Simulation summary

compound, symmetry, method, remark, result
Ba2SrCd2, P-3m1, HSE06, without LO-TO splitting, highest-frequency Γ mode without LO–TO splitting 104 cm^-1
Au1 Sb1 Sr1, P-6m2, MACE-MPA-0 (machine-learned potential), -, lowest ω_opt(Γ) (< 0 if imaginary) 27.61 cm^-1
Bi1 Ca1 Cl1 O2, Cmcm, LDA, -, heat of formation -2.33 eV per atom
Ni2 Ru1 W1, I4/mmm, PBEsol, -, electronic DOS in a window of about ±0.2 eV centered on the Fermi energy 1.085 states/eV per atom; shear modulus (VRH average) 124.7 GPa; E_VRH 327.4 GPa; directionally averaged bare plasma frequency 4.172 eV; intraband plasma energy for polarisation parallel to the basal plane 4.178 eV; c-axis Drude plasma frequency 4.161 eV